Simulation summary

According to DD-PBE0 on HSE06 geometries, the complex formed by W substituting for Hf and a H interstitial defect in m-hafnium oxide (charge +1, spin 1, about C1 symmetry, nucleus: Hf with 7 O at 2.03 to 2.27 Å, 3.45 Å from the atom with the most spin) has a Voronoi spin population of the atom of 0.003 electrons.
According to DD-PBE0 on HSE06 geometries, Si on C's site next to interstitial C in 4H-SiC [P63mc] (4H polytype, charge +1, spin 1/2, on the quasi-cubic site of C, about Cs symmetry, nucleus: Si with 4 C at 1.80 to 1.89 Å, 1.8 Å from the atom with the most spin) (remark: this charge is never the stable one) has a Voronoi spin population of the atom of 0.002 electrons.